Simulation summary

Q: What does DFT (PBEsol) give for La2YLuO6 in Pm?
A: The lattice constant a is 5.910 Å, the b lattice parameter is 3.784 Å, the unit cell dimension c is 6.467 Å, the density is 7.324 g/cc, the average distance from each atom to its closest neighbor is 2.269 Å and the lattice parameter β (conventional cell) is 91.20 deg.